Computed values

[HSE06 on r2SCAN geometries] InGaZnO4 (amorphous, low density, 5.24 g/cm³), O atom (bonded to 1 Ga and 2 Zn; 3.39 Å from the defect) at an O vacancy holding one H (charge +1; as H on metal; the missing O was bonded to 2 Ga and 1 Zn; nearest metals Ga at 1.8 Å, Ga at 1.9 Å, Zn at 2.6 Å, Zn at 3.0 Å and Zn at 3.2 Å) (remark: such values missed their lab check; a learned potential made the glass): ¹⁷O NMR quadrupolar coupling parameter C_Q = 5.01 MHz
[LAK on r2SCAN geometries] amorphous In-Ga-Zn-O (In:Ga:Zn = 2:2:1), O atom (bonded to 3 In and 1 Ga; 3.00 Å from the defect) at interstitial H (charge +1; as a hydroxyl; nearest metals In at 2.5 Å, In at 2.7 Å, In at 2.7 Å, In at 2.7 Å and Zn at 2.7 Å) (remark: such values missed their lab check; a learned potential made the glass; includes a lasting rearrangement of the glass): ¹⁷O NMR quadrupolar coupling parameter C_Q = -0.57 MHz
[r²SCAN] amorphous In-Ga-Zn oxide (In:Ga:Zn = 5:1:3), O atom (bonded to 4 In; 2.92 Å from the defect) at interstitial H (charge +1; as a hydroxyl; nearest metals Zn at 2.4 Å, In at 2.6 Å, Ga at 2.6 Å, In at 2.8 Å and In at 3.1 Å) (remark: such values missed their lab check; a learned potential made the glass): ¹⁷O NMR quadrupolar coupling parameter C_Q = -0.79 MHz, quadrupole asymmetry parameter η = 0.58
[r²SCAN] amorphous In-Ga-Zn-O (In:Ga:Zn = 3:2:1), O atom (bonded to 4 In; 3.81 Å from the defect) at an O vacancy holding one H (charge +1; as H on metal; the missing O was bonded to 2 In and 2 Ga; nearest metals Ga at 2.1 Å, In at 2.2 Å, In at 2.2 Å, Ga at 2.4 Å and In at 3.5 Å) (remark: such values missed their lab check; a learned potential made the glass; the sign means little, as η is near 1): ¹⁷O NMR quadrupolar coupling parameter C_Q = -1.95 MHz, quadrupole asymmetry parameter η = 0.93
[r²SCAN] amorphous In-Ga-Zn-O (In:Ga:Zn = 1:2:1), O atom (bonded to 3 Ga; 3.34 Å from the defect) at an O vacancy (charge 0; the missing O was bonded to 1 In, 2 Ga and 1 Zn; nearest metals Ga at 1.6 Å, In at 1.7 Å, Ga at 2.5 Å, Zn at 2.6 Å and In at 3.8 Å) (remark: such values missed their lab check; a learned potential made the glass): ¹⁷O NMR quadrupolar coupling parameter C_Q = 5.37 MHz, quadrupole asymmetry parameter η = 0.82
[r²SCAN] amorphous In-Ga-Zn-O (In:Ga:Zn = 4:2:3), O atom (bonded to 3 In and 1 Zn; 3.91 Å from the defect) at an O vacancy (charge 0; the missing O was bonded to 3 In and 1 Zn; nearest metals In at 1.7 Å, In at 2.1 Å, Zn at 2.4 Å, In at 2.7 Å and Zn at 3.1 Å) (remark: such values missed their lab check; a learned potential made the glass; it may ionize in a larger cell): ¹⁷O NMR quadrupolar coupling parameter C_Q = -1.07 MHz, quadrupole asymmetry parameter η = 0.83
[HSE06 on r2SCAN geometries] amorphous gallium-zinc oxide (2:1 Ga:Zn), O atom (bonded to 2 Ga and 2 Zn; 3.84 Å from the defect) at an O vacancy holding two H (charge +2; as one H on metal and a hydroxyl; the missing O was bonded to 3 Ga; nearest metals Ga at 1.6 Å, Ga at 2.0 Å, Ga at 2.3 Å, Zn at 3.1 Å and Ga at 3.2 Å) (remark: such values missed their lab check; a learned potential made the glass): ¹⁷O NMR quadrupolar coupling parameter C_Q = -2.46 MHz
[LAK on r2SCAN geometries] Ga2O3 (amorphous), O atom (bonded to 3 Ga at 1.85 to 1.94 Å), defect-free, melt-quenched sample 3 (remark: such values missed their lab check; a learned potential made the glass): ¹⁷O NMR quadrupolar coupling parameter C_Q = 4.48 MHz